At the DFT (PBEsol) level, PdNb [No. 51] (lattice fixed to that of VPd) (remark: without LO-TO splitting) shows a highest phonon wavenumber at q = 0 (without LO–TO splitting) of 307 cm^-1. According to HSE06 hybrid DFT, PbPtS3Se [C2/m] (remark: doubtful: it includes the strain energy of another functional's geometry) has an enthalpy of formation of -0.2 eV/atom. At the SevenNet-0 (machine-learned potential) level, RbRhTe2 [R-3m] (remark: without LO-TO splitting) shows a highest phonon wavenumber at q = 0 (without LO–TO splitting) of 129 cm^-1. At the DFT (PBEsol) level, ZnTiSc₂ [No. 123] shows a mean density of states in a window of roughly ±0.2 eV centred on E_F of 1.033 states/eV per atom, a Fermi velocity averaged over the Fermi surface of 2.031 10⁵ m/s, a Hill shear modulus of 41.63 GPa, a VRH-averaged elastic modulus E of 106.5 GPa, an elastic constant C11 of 123.1 GPa and an elastic constant C12 of 47.44 GPa.